{"compound": "2,4-dimethyl-1,3-pentadiene adsorbed on bare Cu(111)", "system": "undissociated, 1.14 molecules/nm²", "method": "r2SCAN+rVV10", "min. d(C–Cu), adsorbate C to surface Cu [Å]": 2.22, "largest adsorption-induced change in C-C bond length [Å]": 0.045}